PET-OMAD-S (machine-learned potential) run on NaGeAs (P63mc, #186) finished: formation energy = -0.28 eV/atom
DFT-r2SCAN run on CoNiGe2Si2 (R-3m, #166) finished: formation energy = -0.23 eV/atom
DFT-PBEsol run on CsNa2Sc3Se6 (Cm, #8) finished: formation energy = -1.53 eV/atom
DFT (LDA) run on HfZrZn2 (P4/mmm) finished: formation energy = -0.24 eV/atom